First-principles data

1. InAl3Te4 in No. 121: HISS (remark: doubtful: the cell and its end members may not have kept one structure) energy of mixing ΔE_mix (reference states: InTe and AlTe, both in space group I4/mcm) 98.97 meV per atom